Compound, System, Method, Remark, "Electron-impact ionization rate coefficient (Maxwellian electrons, kT = 2 eV) [m³/s]", "Electron-impact ionization rate coefficient (Maxwellian electrons, kT = 3 eV) [m³/s]", "Electron-impact ionization rate coefficient (Maxwellian electrons, kT = 5 eV) [m³/s]", "Electron-impact ionization rate coefficient (Maxwellian electrons, kT = 10 eV) [m³/s]"
gaseous CoOBr2, name: dibromooxocobalt, binary-encounter-Bethe (BEB) theory on Hartree-Fock orbitals with an ωB97M-V threshold, not checked against measurements; its ionization threshold is unsure; Hartree-Fock's electronic state may differ from DFT's, 2e-16, 2e-15, 1.4e-14, 7.6e-14
gaseous NEt, name: ethylnitrene, binary-encounter-Bethe (BEB) theory on Hartree-Fock orbitals with an ωB97M-V threshold, not checked against measurements, 9.6e-17, 9.2e-16, 7e-15, 4.2e-14
gaseous TaCl3(OtBu), name: (tert-butoxo)trichlorotantalum, binary-encounter-Bethe (BEB) theory on Hartree-Fock orbitals with an ωB97M-V threshold, not checked against measurements; Hartree-Fock's electronic state may differ from DFT's, 5.4e-16, 4e-15, 2.7e-14, 1.5e-13
gaseous ZnCl(NiPr2), name: chloro(diisopropylamido)zinc, binary-encounter-Bethe (BEB) theory on Hartree-Fock orbitals with an ωB97M-V threshold, not checked against measurements, 6.2e-16, 4.4e-15, 2.8e-14, 1.5e-13
gaseous Sn(vinyl)4, name: tetravinyltin, binary-encounter-Bethe (BEB) theory on Hartree-Fock orbitals with an ωB97M-V threshold, not checked against measurements, 8e-16, 6e-15, 3.6e-14, 1.7e-13
gaseous ZnMe(OAc), name: (acetato)(methyl)zinc, binary-encounter-Bethe (BEB) theory on Hartree-Fock orbitals with an ωB97M-V threshold, not checked against measurements, 1.5e-16, 1.5e-15, 1.1e-14, 6.9e-14
gaseous Ta(SiH3)F4, name: tetrafluoro(silyl)tantalum, binary-encounter-Bethe (BEB) theory on Hartree-Fock orbitals with an ωB97M-V threshold, not checked against measurements; Hartree-Fock's electronic state may differ from DFT's, 1.1e-16, 1.1e-15, 9e-15, 5.7e-14
gaseous PdBr2, name: palladium dibromide, binary-encounter-Bethe (BEB) theory on Hartree-Fock orbitals with an ωB97M-V threshold, not checked against measurements; Hartree-Fock's electronic state may differ from DFT's, 4.2e-16, 3.4e-15, 2.1e-14, 9.9e-14
gaseous SeMe(SMe), name: (methanethiolato)(methyl)selenium, binary-encounter-Bethe (BEB) theory on Hartree-Fock orbitals with an ωB97M-V threshold, not checked against measurements, 6.8e-16, 4.5e-15, 2.4e-14, 1.1e-13
gaseous TaCl3I, name: trichloroiodotantalum, binary-encounter-Bethe (BEB) theory on Hartree-Fock orbitals with an ωB97M-V threshold, not checked against measurements; Hartree-Fock's electronic state may differ from DFT's, 5.9e-16, 4.2e-15, 2.6e-14, 1.3e-13
gaseous NiOI, name: iodooxonickel, binary-encounter-Bethe (BEB) theory on Hartree-Fock orbitals with an ωB97M-V threshold, not checked against measurements; its ionization threshold is unsure; Hartree-Fock's electronic state may differ from DFT's, 4.5e-16, 3.2e-15, 1.7e-14, 7.6e-14
gaseous AsO(OH), name: hydroxooxoarsenic, binary-encounter-Bethe (BEB) theory on Hartree-Fock orbitals with an ωB97M-V threshold, not checked against measurements, 8.6e-17, 8.4e-16, 6.3e-15, 3.7e-14
gaseous Al(nPr)Cl2, name: dichloro(propyl)aluminium, binary-encounter-Bethe (BEB) theory on Hartree-Fock orbitals with an ωB97M-V threshold, not checked against measurements, 2.4e-16, 2.5e-15, 1.9e-14, 1.1e-13
gaseous VF4, name: vanadium tetrafluoride, binary-encounter-Bethe (BEB) theory on Hartree-Fock orbitals with an ωB97M-V threshold, not checked against measurements; its ionization threshold is unsure; Hartree-Fock's electronic state may differ from DFT's; a structure keeps a stray imaginary mode, 1.3e-17, 1.8e-16, 2.2e-15, 2.1e-14
gaseous TaCl3Br, name: bromotrichlorotantalum, binary-encounter-Bethe (BEB) theory on Hartree-Fock orbitals with an ωB97M-V threshold, not checked against measurements; Hartree-Fock's electronic state may differ from DFT's, 4.2e-16, 3.2e-15, 2.2e-14, 1.2e-13
gaseous TiCpH, name: (cyclopentadienyl)hydridotitanium, binary-encounter-Bethe (BEB) theory on Hartree-Fock orbitals with an ωB97M-V threshold, not checked against measurements; Hartree-Fock's electronic state may differ from DFT's, 1e-15, 5.6e-15, 2.7e-14, 1.2e-13
gaseous AlMe(AsH3), name: (arsine)(methyl)aluminium, binary-encounter-Bethe (BEB) theory on Hartree-Fock orbitals with an ωB97M-V threshold, not checked against measurements, 1.4e-15, 7e-15, 3.1e-14, 1.2e-13
gaseous H2, name: hydrogen, binary-encounter-Bethe (BEB) theory on Hartree-Fock orbitals with an ωB97M-V threshold, not checked against measurements, 2.5e-18, 5.2e-17, 6.4e-16, 5e-15
gaseous SeCl2, name: selenium dichloride, binary-encounter-Bethe (BEB) theory on Hartree-Fock orbitals with an ωB97M-V threshold, not checked against measurements, 3e-16, 2.3e-15, 1.5e-14, 7.4e-14
gaseous CFClBr, name: bromochlorofluoromethyl radical, binary-encounter-Bethe (BEB) theory on Hartree-Fock orbitals with an ωB97M-V threshold, not checked against measurements, 2e-16, 1.6e-15, 1.1e-14, 5.9e-14
gaseous BrO2, name: bromine dioxide, binary-encounter-Bethe (BEB) theory on Hartree-Fock orbitals with an ωB97M-V threshold, not checked against measurements; its ionization threshold is unsure, 5.6e-17, 5.8e-16, 4.8e-15, 3e-14
gaseous InMe2(SiMe3), name: dimethyl(trimethylsilyl)indium, binary-encounter-Bethe (BEB) theory on Hartree-Fock orbitals with an ωB97M-V threshold, not checked against measurements, 8.1e-16, 5.5e-15, 3.2e-14, 1.6e-13
gaseous CH3, name: methyl radical, binary-encounter-Bethe (BEB) theory on Hartree-Fock orbitals with an ωB97M-V threshold, not checked against measurements, 8e-17, 6.1e-16, 3.9e-15, 2.1e-14
gaseous SiH2FBr, name: bromofluorosilane, binary-encounter-Bethe (BEB) theory on Hartree-Fock orbitals with an ωB97M-V threshold, not checked against measurements, 1.4e-16, 1.3e-15, 9.7e-15, 5.4e-14